DFT results

crystal; space group; case; method; remark; result
aluminum niobate (AlNbO4); Cmmm; -; PBE; -; d_max from O to its first coordination shell 1.996 angstrom
PbBiSbTe4; I-4m2; -; PBEsol; -; mean atomic volume 35 A^3/atom
SnGe3Si2N8; Pm; +2.4% uniaxial strain along [100]; HSE06@PBE; -; calculated direct band gap 3.498 eV
GaAl2; I4/mmm; at 7.5 gigapascals; MS2; -; mean atomic volume 15 A^3/atom
PZT 50/50 (Pb2ZrTiO6); P4/mmm; -; LDA; -; m_h* (harmonic average over directions) 0.425 m_e
Mg2GeSiO6; R3; -; PBEsol; -; formation energy -2.5 eV atom⁻¹
arsenic (As); -; 2D sheet, isotropic in-plane strain of +1%; MS2; doubtful: it relaxed to a cell whose proportions differ from the given one's by over 8%; "energy difference ΔE with respect to the unstrained lattice 1.861 meV atom⁻¹; mean in-plane 2D stress (positive = tensile) 0.660 N/m"
CuCdAlO3; P3m1; at 8 gigapascals; PBEsol; -; mean atomic volume 10 A^3/atom
SnSiO4; Cmmm; -; rigid-ion Morse (force field); -; bulk modulus B_0 259 GPa
In2AlN3; P-3m1; -1.2% strain applied along the [11-20] axis; MACE-MPA-0 (machine-learned potential); -; "energy difference ΔE with respect to the unstrained lattice 1.292 meV atom⁻¹; uniaxial stress (+ tensile, − compressive) -3.039 GPa"
GeSn2C2; R3m; -; vdW-DF; -; formation energy 0.9 eV atom⁻¹
Cd2Zn2S3Se; Pmm2; -; MS2; -; electron band mass 0.16 m_e